Simulation summary

r2SCAN meta-GGA run on tetragonal Ag4Cu5 (I4/mmm) finished: magnetic moment = 0.00 μ_B/atom
r2SCAN+U+rVV10 run on monoclinic Co3Li4O16Sb5 (Cm) finished: magnetic moment = 0.00 μ_B/atom
r2SCAN+rVV10 run on tetragonal calcium bismuth tantalate (I4/mmm) finished: magnetic moment = 0.00 μ_B/atom
r2SCAN+rVV10 run on cubic Ge3Te4 (Fd-3m) finished: magnetic moment = 0.00 μ_B/atom
r2SCAN+rVV10 run on tetragonal AlInS4Zn (I-4) finished: magnetic moment = 0.00 μ_B/atom
r2SCAN meta-GGA run on Y3ZnN (Pm-3m) finished: magnetic moment = 0.00 μ_B/atom
HSE06 hybrid DFT run on tetragonal AsCa2NZn (P4/mmm) finished: magnetic moment = 0.00 μ_B/atom
HSE06 hybrid DFT run on SrSmFeO4 (I4mm) (remark: 4f moments left out) finished: magnetic moment = 0.00 μ_B/atom
r2SCAN meta-GGA run on tetragonal Al2Fe5Si (I4/mmm) finished: magnetic moment = 0.00 μ_B/atom
r2SCAN meta-GGA run on tetragonal CuHfSi2 (P4/nmm) finished: magnetic moment = 0.00 μ_B/atom
r2SCAN meta-GGA run on trigonal LaMnO6Sb (P312) finished: magnetic moment = 0.00 μ_B/atom
r2SCAN+rVV10 run on orthorhombic In4S5Se (Pmmn) finished: magnetic moment = 0.00 μ_B/atom